Computed values

With RPA@r²SCAN, we obtain for Ca₃O₆Se (R3̄) a heat of formation of -2.39 eV atom⁻¹.

Calculations on AlBGa₄P₄Sb₂ (Cm) with r²SCAN+SOC yield a directionally averaged hole effective mass (harmonic mean) of 0.194 m_e.